Simulation summary

With r2SCAN, we obtain for ordered Ta1.5Nb0.5W (space group P4/mmm, No. 123) (remark: without LO-TO splitting) a top zone-centre optical mode of 209 cm^-1.
With HSE06, we obtain for TlCdRhCl6 (thallium cadmium rhodium chloride) (space group P312, No. 149) ((10-10) biaxial strain, ε = -1%) (remark: without LO-TO splitting) a top zone-centre optical mode of 318 cm^-1.
With PET-MAD-S 1.6 (machine-learned potential), we obtain for Ga4AlBAs6 (space group P3m1, No. 156) (remark: without LO-TO splitting) a top zone-centre optical mode of 625 cm^-1.
With PBEsol, we obtain for Ba3Lu2O7 (barium lutetium oxide) (space group I4/mmm, No. 139) (remark: without LO-TO splitting) a top zone-centre optical mode of 543 cm^-1.
Calculations on Co4Ni4AsP3 (space group I4mm, No. 107) (under 2.5 GPa) with PET-OMAD-S (machine-learned potential) (remark: without LO-TO splitting) yield a top zone-centre optical mode of 487 cm^-1.
With PBEsol, we obtain for intermetallic VTaRh6 (space group P4/mmm, No. 123) (remark: without LO-TO splitting) a top zone-centre optical mode of 262 cm^-1.
With PBEsol, we obtain for FeNiAl2 (space group P4/mmm) (on the lattice of FePdAl2) (remark: without LO-TO splitting) a top zone-centre optical mode of 327 cm^-1.
Calculations on NbSe4 (space group P4/mcc) with PBEsol (remark: without LO-TO splitting) yield a top zone-centre optical mode of 272 cm^-1.